DFT results

WBr₅ + Si₂H₆ → W(SiH₃)Br₄ + SiH₃Br (silylation, gas phase) | transition-state theory with Eckart tunneling on r2SCAN-D4//ωB97X-D3(BJ) (remark: not checked against measurements; strong spin-orbit coupling is left out) | log10 rate constant (cm3 molecule-1 s-1, 100 °C, high-P limit): -33.2 | log10 rate constant (cm3 molecule-1 s-1, 200 °C, high-P limit): -29.5 | log10 rate constant (cm3 molecule-1 s-1, 300 °C, high-P limit): -27.1 | log10 rate constant (cm3 molecule-1 s-1, 400 °C, high-P limit): -25.3
bare NiAl(110), Ti atom (bonded to 4 Cl, and to Ni of the surface) of intact adsorbed TiCl4, coverage 1.08 per nm² | RPBE ΔSCF on r2SCAN+rVV10 geometries (remark: its lab check passed, but had no case like this; its calibration, in a metal, may not carry over; less sure for a transition metal in a compound) | BE(Ti 2p3/2) relative to the Fermi edge with single-line experimental calibration: 455.01 eV
bulk Ge (Fd-3m) containing Al_Ge defects at a site fraction of 1.85% (8.1×10²⁰ cm⁻³), neutral dopants on a regular lattice, r2SCAN cell of the dopant-free crystal, SOC off, L valley used for the CBM | TASK on r2SCAN geometries (remark: not checked against measurements) | energy of the Γ valley above the CBM (undoped): -0.077 eV | doping shift ΔEΓ − ΔEc of the CB valley at Γ relative to the band edge: 0.021 eV | energy of the Δ valley (0.81 of the way from Γ to X) above the conduction band minimum in the undoped host: 0.439 eV | Δ-valley shift with respect to the CB edge due to doping (valley at 0.81 of Γ→X): -0.029 eV
interstitial N at the metastable form of the coincidence interface of Si-terminated NiSi2(111) with O-terminated α-quartz SiO2(0001), most stable interstitial site, one solute atom per 0.88 nm², matched at 7:4 surface cells, rotated by 19.1°, SiO₂ strained by 2.4% and 2.4% | r2SCAN (remark: not checked against measurements; an idealized interface, with no sites tried inside the SiO2; the partner has distorted; the clean interface may be only metastable) | E_segr vs interstitial solute in bulk NiSi₂ (<0 = bound): -2.86 eV
polar orthorhombic hafnia (space group Pca2₁, orthorhombic), rhenium replacing hafnium (ReHf) | G0W0@r2SCAN + r2SCAN relaxation energies (remark: spin-orbit coupling matters here, and is left out; less sure for a partly filled d or f shell; the host's gap may be too narrow; not converged with the cell's size; not checked against measurements) | (+3/+2) level relative to the valence band maximum: 1.53 eV
aqueous-phase deprotonation reaction [Cd(C₃H₄N₂)(H₂O)₅]²⁺ → [Cd(C₃H₃N₂)(H₂O)₅]⁺ + H⁺, ligand, in any protonation state: pyrazole | r2SCAN-D4/SMD//B3LYP-D4 with no outer waters and a literature proton hydration energy (remark: the same calculation in ωB97M-V/SMD missed its lab check; the method's mean absolute error on like measurements is 4.0 log units) | acidity constant pK_a at 25 °C: 8.8
wurtzite GaN (space group P63mc), Fe on Ga's site, net spin 5 μB at charge 0 and 4 μB at charge -1 | HISS (remark: this level is far from its measurements; this method missed its lab check) | (0/-1) level relative to the valence band maximum: 2.76 eV | (0/-1) level's depth below the conduction band minimum: 1.29 eV [lab value: GaN (P63mc): defect level below the conduction band 0.58 eV (for Fe, acceptor, Ga site, electron trap E3, DLTS); GaN (wurtzite, P63mc): defect level below the conduction band 0.7 eV (for Fe, deep acceptor)]
clean α-Al₂O₃(0001) surface, surface Al atom (bonded to 3 O, and to O of the adsorbate; 0.3 Å above the adsorbate-free surface's top heavy atom) beside intact adsorbed iPrOH, adsorption density 0.73 nm⁻² | r2SCAN on r2SCAN+rVV10 geometries | atoms-in-molecules (AIM) charge on Al in the ground state: 2.48 e | Bader charge on Al in the core-hole state, including the charge of the hole: 2.98 e
a single Al adatom on α-cristobalite SiO2(101) with 4.9 single silanols per nm², unreacted with the surface | PBEsol (remark: the same calculation in r2SCAN+rVV10 missed its lab check) | binding energy relative to the free atom (positive = bound): 0.80 eV
monoclinic AuAl (space group P2₁/m, monoclinic), vacancy-mediated Au self-diffusion jump, hop of 3.43 Å from Au Wyckoff position 2e (closest atom Al, 2.61 Å away) to a symmetry-equivalent position, Δr = (0, -1, 0) in reduced coordinates of the β = 92° cell | r2SCAN + a wind-force scattering model (remark: this method missed its lab check; may depend on the cell's size) | electromigration wind-force coefficient K, Z*_wind × ρ, with j parallel to the jump vector (negative = force in the direction of electron flow): -141 μΩ-cm
excess Ca atom in non-crystalline Si₃N₄, charge state 0, ground-state site in each structural model, averaged over models | r2SCAN+rVV10 on r2SCAN geometries (remark: not checked against measurements; a learned potential made the glass; the guest binds to a flaw of the glass in some cells) | solution energy referenced to bulk Ca: -2.25 eV | E_sol vs. isolated Ca atom: -4.48 eV
amorphous TiO₂ with 4.1×10¹⁴ OH/cm², reaction C6H11O* + H2O → C6H12O + OH* at a full inhibitor layer of 3-hexyne (bound by hexyne + H* → C6H11*; 2.7 per nm²), 1.46 nm² periodic slab model | r2SCAN+rVV10 (remark: one patch of a glass that a learned potential made) | bond distance of the new O-Ti bond in the final state: 1.81 Å
pair of neutral Cu and Pd atoms in vacuum, lowest electronic state found, positive when Pd carries the partial positive charge | scalar-relativistic r2SCAN | dipole moment at a separation of 0.7 Å: 1.81 D | dipole moment at a separation of 0.8 Å: 1.98 D | dipole moment at a separation of 0.9 Å: 1.90 D | dipole moment at a separation of 1 Å: 1.61 D | dipole moment at a separation of 1.1 Å: 1.24 D | dipole moment at a separation of 1.2 Å: 0.95 D
TiO₂/HfO₂ superlattice (rutile phase, (100) stacking), period of 5 + 1 cation planes, relaxed to zero stress, P2, referred to the parent rutile axes | PBEsol (remark: the same calculation in r2SCAN+rVV10 missed its lab check; the rutile cell can't hold a distortion that may lower it; functionals disagree on whether it's polar; the cell is polar, so this may be a frozen ferroelectric's response; undoped rutile TiO2 comes out much too soft) | soft-mode frequency along the a axis: 140 1/cm | soft-mode frequency (E ∥ b): 150 1/cm | frequency of the soft mode polarized along c: 162 1/cm | relative contribution of the soft mode to the lattice dielectric constant along a: 0.19 | relative contribution of the soft mode to the lattice dielectric constant along b: 0.56 | ratio of the soft-mode dielectric strength to the ionic permittivity along c: 0.24
MnCl₂(101̄4) surface, reaction Mn* + 2 Cl* + 2 Hhfac(g) → Mn vacancy + Mn(hfac)2(g) + 2 HCl(g) at a top Mn atom (originally bonded to 5 Cl), in-plane supercell area: 1.58 nm2 | HSE06-D3(BJ)//r2SCAN+rVV10 (remark: r2SCAN+rVV10 missed its lab check on which materials etch) | net reaction energy per atom removed: 2.63 eV
CH₃C(O)CHC(CH₂)O on the (111) surface of rhodium precovered with 23.5 boron atoms per nm², periodic surface cell of 1.57 square nanometres | r2SCAN+rVV10//rev-vdW-DF2 (remark: the same calculation in rev-vdW-DF2 missed its lab check on clean surfaces; the surface itself rearranges; the layer has a lower arrangement that the search missed; the search may have missed a lower arrangement of the layer; the slab's lower magnetic state isn't used; the clean surface's cell may differ in width) | shift in adsorption energy vs. the clean surface (positive if weaker): -1.80 eV
2H-aluminum nitride, aluminum-site vacancy complexed with iron replacing aluminum (VAl–FeAl), lowest-energy state along the hop path | r2SCAN (remark: a rival form or path lies close; not checked against measurements) | V_rel (q = -3, EF = VBM): 9.1 Å3 | relaxation volume for q = -3, EF at the CBM: -11.1 Å3
Al/Nb co-substituted Sr₄Ti₃O₁₀ (Ruddlesden-Popper phase, 1 Al and 1 Nb replacing Ti in 2 f.u.), lowest arrangement found, stress-free, space group C2/m, the ideal Ruddlesden-Popper cell's axes a ≤ b | LDA (remark: not checked against measurements; its symmetry isn't settled) | lattice parameter along the a axis: 3.846 Å | unit-cell dimension b: 3.846 Å | lattice constant c: 27.805 Å | formula unit volume Vfu: 205.68 Å3 | average cation–anion–cation bond angle between linked octahedra: 177.2 deg
cubic PtAl (space group P2₁3, cubic), native aluminum interstitial (Alᵢ), interstitial void site, not a split interstitial, lowest-energy configuration found | r2SCAN + dilute-defect thermodynamics (remark: not checked against measurements) | effective defect formation energy E_f,eff from the local Arrhenius slope of concentration at 300 °C, stoichiometric compound: 5.23 eV | E_f^eff (300 °C, 0.2 at.% excess Al): 4.01 eV | E_f^eff (300 °C, 0.2 at.% excess Pt): 6.00 eV
Ga₂O₃ in the amorphous phase, H atom (neighbours Ga at 1.60 Å (which has 4 O), Ga at 1.81 Å (3 O); nearest O at 2.38 and 2.58 Å; H at 2.22 Å) at an O vacancy holding two H (charge 0; as two H on metals; the missing O was bonded to 3 Ga; nearest metals Ga at 1.6 Å, Ga at 1.8 Å, Ga at 2.7 Å, Ga at 2.8 Å and Ga at 3.4 Å) | r2SCAN (remark: such values missed their lab check, which had only other elements; a learned potential made the glass) | quadrupolar coupling C_Q(²H): 0.089 MHz | quadrupolar asymmetry parameter ηQ: 0.13
cubic copper (Cu) (space group Fm3̄m, cubic), free-standing (111) slab, 1.24 nm thick,, 6 layers of atoms, upper face decorated with ordered nitrogen adatoms (9 nm⁻²), J ∥ [101̄], T = 300 K | PBEsol on rescaled r2SCAN geometries (remark: not checked against measurements) | ballistic conductance per unit width at E − EF = -0.2 eV: 11.5 G₀/nm | ballistic conductance per unit width at E − EF = -0.1 eV: 11.8 G₀/nm | ballistic conductance per unit width at E − EF = +0.1 eV: 11.4 G₀/nm | ballistic conductance per unit width at E − EF = +0.2 eV: 11.0 G₀/nm
bilayer of α-In2Se3-type Ga2S3 (fourfold side down) on α-In2Se3-type Ga2S3 (fourfold side up) in AcBbA CbBaC stacking, stacking written from the bottom layer up, anion sites capitalized | r2SCAN+rVV10 (remark: not checked against measurements) | energy relative to AcBbA BaAcB stacking: 1.72 meV per unit cell | d_int (distance between the layers' facing atomic planes): 3.177 Å | interlayer shear phonon frequency with the layers treated as rigid: 15.6 1/cm | ω_LBM (rigid layers): 27.5 1/cm
monoclinic IGZO (InGaZnO₄) (space group P2/m, monoclinic), nitrogen replacing oxygen complexed with fluorine replacing oxygen (NO–FO), ordered cation sublattice, most stable configuration taken separately for each charge state | HSE06 (remark: not checked against measurements) | ΔEf (q = 0) at a hydrostatic volume change ΔV/V0 = -1.5%: 47 meV | ΔEf (q = 0) at a hydrostatic volume change ΔV/V0 = +1.5%: -47 meV | strain-induced shift in formation energy under -2% in-plane biaxial strain on (001), charge state q = 0: 128 meV | strain-induced shift in formation energy under +2% in-plane biaxial strain on (001), charge state q = 0: -97 meV | change in defect formation energy at -1% strain under uniaxial stress along [100], charge state 0: 31 meV | change in defect formation energy at +1% strain under uniaxial stress along [100], charge state 0: -30 meV
short-circuited Ru(0001)/Hf₀.₅Zr₀.₅O₂(111)/Ru(0001) capacitor with a polar Pca2_1 film, 6 cation planes thick, ordered alloy, hcp Ru strained to fit the film, abrupt single-domain model, polarization counted from cubic fluorite, polarized from bottom to top, with one added H atom just under cation plane 6 from the bottom (by its place in the cubic fluorite), one per 45 Å², neutral cell | r2SCAN+rVV10 (remark: not checked against measurements) | distance from the added H to the nearest O (after relaxation): 0.97 Å | distance from the added H to the nearest Hf (after relaxation): 2.49 Å